Calculated properties

Within HSE, a (10-10)-oriented surface of hexagonal In3 Pd2 Pt1 Y3 (space group P-62m) (13.1 Å thick film) is found to have a calculated bandgap energy of 0.00 eV.
triclinic Ge4 P4 Ru1 (space group P1) was studied in MS-PBEl (remark: doubtful: it includes the strain energy of another functional's geometry), where its E_form equals -0.22 eV atom⁻¹.
Within HISS, a substitutional Pb impurity at the Al site (3-fold site) in hexagonal Al3 Ir1 (space group P63/mmc) (4.17% Pb substitution) is found to have a density of states N(E) averaged over approximately E_F ± 0.4 eV of 0.097 states/eV per atom.
A substitutional Cd impurity at the Al site in cubic Al1 Nb1 Ru2 (space group Fm-3m) (sublattice concentration 1/8) was studied in GGA-PBEsol, where its energy of substitution equals 2.44 eV.